DFT results

chalcopyrite AlAgS₂ by revPBE0 => theoretical largest gap near EF 4.011 eV, theoretical highest occupied to lowest unoccupied eigenvalue gap 4.011 eV [measured: band gap 3.13 eV (chalcopyrite)]
tetragonal Sr₂HFCl₂ (P-4m2, tetragonal), neutral V_{Sr} defect, calculated in a cell of 24 atoms by DFT (r2SCAN) (remark: doubtful) => theoretical largest gap near EF 2.566 eV
hexagonal AgI (P6₃mc, hexagonal), neutral V_{Ag} defect (site 2 of 2), calculated in a cell of 32 atoms by HSE06+D3(BJ) => theoretical largest gap near EF 2.554 eV, theoretical highest occupied to lowest unoccupied eigenvalue gap 0.000 eV [measured: undoped AgI (phase not stated): band gap 2.8 eV (298 K)]
zircon-type HfSiO₄, vanadium substituting for Si, 1-in-8 replacement by DFT-PBEsol => theoretical largest gap near EF 3.101 eV, theoretical highest occupied to lowest unoccupied eigenvalue gap 0.000 eV [measured: undoped HfSiO4 (amorphous): band gap 6.0 eV]
rhombohedral CsBrF₆ (R-3m, rhombohedral), Te_{Br} defect, 1-in-4 replacement by HSEsol => theoretical largest gap near EF 1.925 eV, theoretical highest occupied to lowest unoccupied eigenvalue gap 1.762 eV, net spin magnetic moment per cell 1 μB, maximum local spin moment 0.260 μB
monoclinic SnGe₄SSe₄ (Cm, monoclinic), neutral Seᵢ defect, calculated in a cell of 30 atoms by DFT (r2SCAN) => theoretical largest gap near EF 0.455 eV, theoretical highest occupied to lowest unoccupied eigenvalue gap 0.455 eV
CaTi2O4-type Al₂MgO₄, Co_{Al} defect, 1-in-20 replacement by hybrid DFT (HSE06) => theoretical largest gap near EF 3.212 eV, theoretical highest occupied to lowest unoccupied eigenvalue gap 3.212 eV, net spin magnetic moment per cell 4 μB, maximum local spin moment 3.111 μB
β-Y₂Si₂O₇, Ru_{Si} defect, 10% Ru doping by hybrid DFT (HSE06) => theoretical largest gap near EF 3.151 eV, theoretical highest occupied to lowest unoccupied eigenvalue gap 3.151 eV
BaWN3 (P1), neutral Ba vacancy (site 1 of 2), 30-atom cell by DFT-PBEsol (remark: doubtful: the cell isn't fully relaxed) => theoretical largest gap near EF 0.704 eV, theoretical highest occupied to lowest unoccupied eigenvalue gap 0.000 eV
glaserite-type V₂YK₃O₈ by evGW0@r2SCAN => theoretical largest gap near EF 6.550 eV, theoretical highest occupied to lowest unoccupied eigenvalue gap 6.550 eV
orthorhombic AlGa₅InP₇ (Imm2, orthorhombic), Zn_{Ga} defect (site 3 of 5), 1-in-10 replacement by DFT-PBEsol => theoretical largest gap near EF 1.055 eV, theoretical highest occupied to lowest unoccupied eigenvalue gap 0.000 eV
15R-SiC, Ir_{Si} defect (site 2 of 5), 1-in-20 replacement by OFR2 (remark: doubtful) => theoretical largest gap near EF 0.586 eV [measured: undoped SiC (15R, R3m): band gap 3.0 eV (indirect)]
tetragonal Bi₃Ba₄KO (I4/mcm, tetragonal), neutral V_{Ba} defect (site 2 of 2), calculated in a cell of 36 atoms by HISS (remark: doubtful: a hybrid seldom loses a moment, so this one has probably kept a false state from its start) => theoretical largest gap near EF 0.843 eV, net spin magnetic moment per cell 0.000 μB, maximum local spin moment 0.204 μB
antiperovskite AuRb₃O, Cl_{O} defect, 1-in-7 replacement by optB88-vdW => theoretical largest gap near EF 0.322 eV, theoretical highest occupied to lowest unoccupied eigenvalue gap 0.000 eV
triclinic CaB₂O₄ (P1, triclinic), neutral V_{O} defect (site 2 of 4), calculated in a cell of 28 atoms by DD-RSH-CAM => theoretical largest gap near EF 7.269 eV, theoretical highest occupied to lowest unoccupied eigenvalue gap 7.269 eV
monoclinic NbCsP₂O₈ (C2/m, monoclinic) by hybrid DFT (HSE06) => theoretical largest gap near EF 4.278 eV, theoretical highest occupied to lowest unoccupied eigenvalue gap 4.278 eV
NbOBrI2 (C2), neutral Br vacancy, 30-atom cell by DFT-PBEsol => theoretical largest gap near EF 1.035 eV, theoretical highest occupied to lowest unoccupied eigenvalue gap 0.000 eV
rhombohedral SnS₂ (R-3m, rhombohedral), Cr_{Sn} defect (site 1 of 2), 1-in-12 replacement by HISS => theoretical largest gap near EF 1.550 eV, theoretical highest occupied to lowest unoccupied eigenvalue gap 0.285 eV, net spin magnetic moment per cell 2 μB, maximum local spin moment 3.076 μB [measured: undoped SnS2 (CdI2 type, P-3m1): band gap 2.21 eV (indirect, optical absorption)]
orthorhombic ordered Cs₀.₆Li₀.₄Br (Imm2, orthorhombic) by DD-PBE0 => theoretical largest gap near EF 7.019 eV, theoretical highest occupied to lowest unoccupied eigenvalue gap 7.019 eV
Be3ZnS2Se2 (Cmm2), Cl substituting for S, 1 in 8 by hybrid DFT (HSE06) => theoretical largest gap near EF 3.353 eV, theoretical highest occupied to lowest unoccupied eigenvalue gap 0.000 eV
Ba3Ta2O8 (R-3m) by hybrid DFT (HSE06) => theoretical largest gap near EF 6.063 eV, theoretical highest occupied to lowest unoccupied eigenvalue gap 6.063 eV
trigonal W₂SSe₂Te (P3m1, trigonal), neutral Se_{W} defect (next to 3 S and 3 Se), calculated in a cell of 24 atoms by DD-r2SCANH (remark: doubtful) => theoretical largest gap near EF 0.610 eV
barite-type SrSO₄, Se_{S} defect, 25% Se doping by LMBJ => theoretical largest gap near EF 7.406 eV, theoretical highest occupied to lowest unoccupied eigenvalue gap 7.406 eV
GaAl6As7 (I-4m2) by hybrid DFT (HSE06) => theoretical largest gap near EF 2.057 eV, theoretical highest occupied to lowest unoccupied eigenvalue gap 2.057 eV